First-principles data

* monoclinic Ag2ZrI8 (space group C2/m): r²SCAN+rVV10 Ag–I nearest-neighbor distance 2.75 Å, I–I nearest-neighbor distance 2.75 Å, Zr–I nearest-neighbor distance 2.88 Å